## SnSeS (P3m1), 4 + 4 superlattice
GLLB-SC results
electron effective mass: 0.40 m₀

## CaMnSbH (P4/nmm)
LDA results
remark: not the ground state; doubtful: it includes the strain energy of another functional's geometry
formation enthalpy: -0.47 eV/atom

## MnCoSi (Pnma)
LDA results
net magnetic moment μ: 1.13 μB per atom

## LaGaTeSe (Pm), superlattice, 4/4 stacking
MS-PBEl results
strong-absorption onset (α = 10 μm⁻¹): 1.769 eV
reflectance at 589 nm: 44.87 %
optical constant n at 589 nm: 4.699
extinction coefficient κ (λ = 589 nm): 1.270
optical constant n at 193 nm: 1.136
extinction coefficient κ (λ = 193 nm): 2.252

## VWBC (Pmm2), superlattice, 2/2 stacking
rev-vdW-DF2 results
DOS near EF (about ±0.4 eV): 0.502 states/eV per atom

## HfZrNb4N2 (P21/m), superlattice, 2/2 stacking
r2SCAN results
cell volume per atom: 15.2 A^3/atom

## In2NbVO8 (Amm2), superlattice, 1/1 stacking
PBEsol+U results
remark: doubtful
electron effective mass: 1.95 m₀

## InVO4 (Cmcm)
HSE06+BSE results
binding energy of the first direct exciton: 1.049 eV
lowest dipole-allowed exciton energy: 3.745 eV
BSE refractive index at 589 nm: 2.104

## SnPbMg2Se2Te2 (P3m1), superlattice, 1/1 stacking
PET-OMat-S (machine-learned potential) results
formation enthalpy: -0.67 eV/atom

## MgGa2Se4 (P-42m)
SCAN results
remark: doubtful: it includes the strain energy of another functional's geometry
formation enthalpy: -0.86 eV/atom

## LaPdAlGa (C2/m), superlattice, 2/2 stacking
PET-MAD-S 1.6 (machine-learned potential) results
Voigt–Reuss–Hill shear modulus: 24.72 GPa
VRH-averaged elastic modulus E: 66.56 GPa
Hill-averaged Poisson ratio: 0.347
vL (polycrystal): 4.001 km/s
isotropic aggregate VS: 1.939 km/s
Debye characteristic temperature from elastic data: 232.9 K

## rhombohedral KNbO3
EV93 results
computed Eg: 2.71 eV